Ta4WTe10 in Cm, neutral Te vacancy (site 2 of 10), 45-atom cell, from the pure elements by r2SCAN+rVV10 -> formation enthalpy 1.52 eV
cubic Fe1 Ga1 Rh1 Zr1 in F-43m, No. 216, neutral V_Fe center, 32-atom cell, from the pure elements by SevenNet-l3i5 (machine-learned potential) -> formation enthalpy -0.13 eV
SrMgAg5 in I-4m2, neutral H interstitial, 28-atom cell, from the pure elements by DFT-HSE06 (remark: doubtful: it includes the strain energy of another functional's geometry) -> formation enthalpy 0.24 eV
tetragonal C1 Ni1 Pt1 Y2 in P4/mmm, No. 123, neutral V_C center, 30-atom cell, from the pure elements by DFT (LDA) (remark: doubtful: it includes the strain energy of another functional's geometry) -> formation enthalpy 1.01 eV